RPBE predicts that the (11-20) WC-type MoP surface (11.4 Å thick layer) has a WF of 4.46 eV. PBEsol predicts that the point defect Va<sub>Ta</sub><sup>0</sup> in TaTiSi<sub>4</sub> in No. 38 (30 atoms/cell) has an average outward movement of the atoms coordinating the defect site of -0.122 angstrom and a largest host-atom relaxation distance of 0.208 angstrom. PBEsol predicts that the (010) TiSi surface in No. 65 (10.3 Å thick layer) has a WF of 3.73 eV. MS2 predicts that Pb<sub>8</sub>S<sub>7</sub>Se in No. 10 has a computed largest eigenvalue gap in the neighborhood of the Fermi level of 0.488 eV and a computed E<sub>LUMO</sub> − E<sub>HOMO</sub> of 0.488 eV.